Computed values

We ran B3LYP-D4/C-PCM with no outer waters on [Co(C$_2$H$_8$N$_2$)(OH)(H$_2$O)$_3$]²⁺ in aqueous solution (octahedral, singlet, ligand bound by 2 amine N; ligand, in any protonation state: ethylenediamine) and found that its maximum harmonic frequency ω$_{max}$ is 3800 cm-1.